First-principles data

tetragonal Hf2NbFe in P4/nmm, tetragonal | r²SCAN (remark: the magnetic order is undecided) | largest atomic moment 1.78 μB | magnetisation 0.13 T | size of the spin polarisation at Fermi level 7 % | lead of parallel spins over the best other order 1 meV per magnetic atom
hexagonal FeRu2B in P-6m2, hexagonal | r²SCAN | largest atomic moment 3.16 μB | magnetisation 0.00 T | size of the spin polarisation at Fermi level 0.00 % | lead of parallel spins over the best other order -124 meV per magnetic atom
rhombohedral Mn2Co3Ga in R-3m, rhombohedral | r²SCAN | largest atomic moment 3.86 μB | magnetisation 1.95 T | size of the spin polarisation at Fermi level 27 % | lead of parallel spins over the best other order 16 meV per magnetic atom
monoclinic CoPd2ZrO6 in C2/c, monoclinic | r2SCAN+U | largest atomic moment 2.63 μB | magnetisation 0.00 T | lead of parallel spins over the best other order -7 meV per magnetic atom
hexagonal Hf4Mo3Mn5 in P-6m2, hexagonal | GGA-PBEsol (remark: the magnetic order is undecided) | largest atomic moment 0.77 μB | magnetisation 0.00 T | size of the spin polarisation at Fermi level 0.00 %
orthorhombic Gd2UO6 in Immm, orthorhombic | r²SCAN | largest atomic moment 6.87 μB | magnetisation 0.00 T | lead of parallel spins over the best other order -2 meV per magnetic atom
Cu6RuO8 in P-1 | r²SCAN (remark: the magnetic order is undecided) | largest atomic moment 1.09 μB | magnetisation 0.00 T | lead of parallel spins over the best other order -42.3 meV per magnetic atom
monoclinic LaCmAu2 in P21/m, monoclinic | r²SCAN | largest atomic moment 6.94 μB | magnetisation 0.00 T | size of the spin polarisation at Fermi level 0.00 % | lead of parallel spins over the best other order -11 meV per magnetic atom